Simulation summary

Ti in Fm-3m, (110) surface, 5.7 Å film; PBE; DOS near EF (about ±0.2 eV): 1.770 states/eV per atom
PtCu4 in Immm, (001) surface, 6.6 Å film; LDA; DOS near EF (about ±0.2 eV): 0.446 states/eV per atom
AgInSSe in R3m; PBEsol; DOS near EF (about ±0.2 eV): 0.261 states/eV per atom; ⟨vF⟩: 4.031 10⁵ m/s
RuTi, (110) film, about 9 Å thick; PBEsol; DOS near EF (about ±0.2 eV): 0.693 states/eV per atom